Simulation summary

DFT (LDA) run on TiNbMoAl (P4mm) finished: density of electronic states g(E) within roughly 0.2 eV on either side of the Fermi level = 0.463 states/eV per atom, avg. Fermi velocity vF = 3.140 10⁵ m/s